With r²SCAN, we obtain for Ca3In3Ga (C2/m) a bulk modulus of 40 GPa.
Calculations on ZrTi4Ru5 (P4/mmm) with r²SCAN yield a bulk modulus of 220 GPa.
With r2SCAN+rVV10, we obtain for C₁₀H₁₂Cl₂N₂Si (C2/c) a bulk modulus of 13 GPa.
Calculations on Ag₂S₂Se₂SiSr (C2) with r²SCAN yield a bulk modulus of 46 GPa.
With r²SCAN, we obtain for CaRh₆Si₄ (P-6m2) a bulk modulus of 206 GPa.
Calculations on NiCu3 (Imm2) with r²SCAN yield a bulk modulus of 179 GPa.
Calculations on Au₄SbSn₃ (I4/mmm) with r²SCAN yield a bulk modulus of 85 GPa.
With r²SCAN, we obtain for LaO₆RhSb (P312) a bulk modulus of 145 GPa.
With r²SCAN, we obtain for Bi₂BrGdO₄ (P4/mmm) a bulk modulus of 73 GPa.
Calculations on In₇Sr₂ (P-3m1) with r²SCAN yield a bulk modulus of 41 GPa.
Calculations on AuInNi₂ (P4/mmm) with r²SCAN yield a bulk modulus of 164 GPa.
Calculations on Sr2GdCu2RuO8 (P4/mmm) with r²SCAN yield a bulk modulus of 150 GPa. Experiment gives it a bulk modulus of 147 GPa (tetragonal Gd-1212, powder, 298 K, Birch-Murnaghan fit to 32 GPa, B0' = 8.5, synchrotron XRD).
With r²SCAN, we obtain for GeLaPt₃ (P4mm) a bulk modulus of 142 GPa.
Calculations on Au3In2Sn2 (C2/m) with r²SCAN yield a bulk modulus of 60 GPa.
Calculations on Ba2SrMg9 (R-3m) with r²SCAN yield a bulk modulus of 26 GPa.
With r²SCAN, we obtain for AlF₆KRb₂ (Fm-3m) a bulk modulus of 45 GPa.
With r²SCAN, we obtain for MoPZr (P-62m) a bulk modulus of 206 GPa.
Calculations on Al₂Ni₆Sc₃ (Im-3m) with r²SCAN yield a bulk modulus of 124 GPa.
Calculations on AuNb₂Te₄ (P3m1) with r2SCAN+rVV10 yield a bulk modulus of 48 GPa.
With r²SCAN, we obtain for AgSnTeO6 (C2/c) a bulk modulus of 97 GPa.
With r²SCAN, we obtain for Fe5Ga (C2/m) a bulk modulus of 163 GPa.
With r2SCAN+rVV10, we obtain for rock salt neodymium monoselenide (Fm-3m) a bulk modulus of 83 GPa.
With r2SCAN+U+rVV10, we obtain for Cl₈Ga₂Mn (Pc) a bulk modulus of 15 GPa.
Calculations on La6Mg5Sb (Cmmm) with r²SCAN yield a bulk modulus of 38 GPa.